First-principles data

r2SCAN+rVV10 predicts that RbInCl2F2 [P4/mmm] has an electrons per atom (filled shells, Rb 4p) of 6.0, a band centre from the valence band top (filled shells, Rb 4p) of -8.24 eV, an electrons per atom (filled shells, In 5s) of 0.6, a band centre from the valence band top (filled shells, In 5s) of -5.23 eV, an electrons per atom (filled shells, In 5p) of 0.6 and a band centre from the valence band top (filled shells, In 5p) of -2.78 eV. r2SCAN+U gives Co<sub>3</sub>Cr(PO<sub>4</sub>)<sub>4</sub> [Pm, monoclinic] an electron density of states mass of 11 m_e, an effective density of conduction states at 300 K of 9e+20 per cm³, a distance to the next conduction band of its spin of 0.00 eV, a distance to the conduction bottom of the other spin of 0.06 eV, a hole mass of 5.5 m_e and a hole density of states mass of 5.7 m_e. r²SCAN gives Eu<sub>2</sub>(CN<sub>2</sub>)F<sub>2</sub> [P-3m1, trigonal] a mean Bader charge (Eu) of 1.66 e, a mean Bader charge (C) of 1.67 e, a mean Bader charge (N) of -1.65 e and a mean Bader charge (F) of -0.85 e. r²SCAN predicts that Sc<sub>2</sub>AgGa [Fm-3m, cubic] has a unscreened plasma energy of free electrons of 3.30 eV, a lowest plasmon of 12.94 eV, a sunlight absorbed by an opaque piece of 50 %, a daylight through a 10 nm film of 32 % and a mean interband ε2 from 800 to 2500 nm of 27. r2SCAN+rVV10 predicts that La<sub>3</sub>Sb<sub>2</sub>S [P-3m1, trigonal] has a volume of 31.4 Å³/atom. r²SCAN gives AgIr<sub>2</sub>F<sub>11</sub> [I4/mcm, tetragonal] an elastic constant (C11) of 61.6 GPa, an elastic constant (C12) of 33.8 GPa, an elastic constant (C13) of 16.7 GPa, an elastic constant (C33) of 45.9 GPa, an elastic constant (C44) of 4.3 GPa and an elastic constant (C66) of 24.2 GPa. r²SCAN gives Cs<sub>2</sub>Mg<sub>3</sub>ScF<sub>12</sub> [R-3m, rhombohedral] a states at the Fermi level of 0.47 per eV per atom. r2SCAN+U predicts that NiAu<sub>2</sub>GeO<sub>4</sub> [P2/m, monoclinic] has a mean spins with what they induce (Ni) of 2 μB. r²SCAN predicts that DyGa [Cmcm, orthorhombic] has a mean Bader basin volume (Dy) of 19.5 Å³ and a mean Bader basin volume (Ga) of 27.8 Å³. r²SCAN predicts that TiPdPtCu [I-4m2, tetragonal] has an electrons per atom (filled shells, Ti 3d) of 2.8, a band centre from the Fermi level (filled shells, Ti 3d) of -2.61 eV, an electrons per atom (filled shells, Pd 4d) of 9.2, a band centre from the Fermi level (filled shells, Pd 4d) of -3.74 eV, an electrons per atom (filled shells, Pt 5d) of 9.0 and a band centre from the Fermi level (filled shells, Pt 5d) of -3.90 eV. r²SCAN predicts that ordered Ta<sub>0.2</sub>Nb<sub>0.8</sub>Rh [P4/mmm, tetragonal] has an elastic constant (C11) of 387 GPa, an elastic constant (C12) of 138 GPa, an elastic constant (C13) of 180 GPa, an elastic constant (C33) of 398 GPa, an elastic constant (C44) of 109 GPa and an elastic constant (C66) of 29.0 GPa. r²SCAN gives Ce<sub>2</sub>Pa<sub>2</sub>O<sub>7</sub> [Fd-3m, cubic] a mean Bader basin volume (Ce) of 17.3 Å³, a mean Bader basin volume (Pa) of 18.8 Å³ and a mean Bader basin volume (O) of 13.6 Å³. r²SCAN gives V<sub>2</sub>Ni<sub>21</sub>B<sub>6</sub> [Fm-3m, cubic] a nearest neighbours (Ni–B) of 2.04 Å, a nearest neighbours (Ni–Ni) of 2.34 Å and a nearest neighbours (V–Ni) of 2.35 Å. r2SCAN+U gives Mg<sub>3</sub>Ni<sub>3</sub>PtO<sub>8</sub> [R-3m, rhombohedral] a gap slope with pressure of -2.4 meV/GPa, a calculated gap slope with log volume of 0.39 eV, a calculated least direct gap slope with log volume of -0.46 eV, a log moment slope with log volume of -0.01 and a hydrostatic bulk modulus of 161 GPa. r²SCAN gives Hf<sub>3</sub>Te [I-4, tetragonal] a resistivity times mean free path along worst axis of 67.0 ×10⁻¹⁶ Ω m². r2SCAN+rVV10 gives Rh<sub>3</sub>SeI<sub>7</sub> [P3m1, trigonal] an energy of formation of -0.34 eV/atom.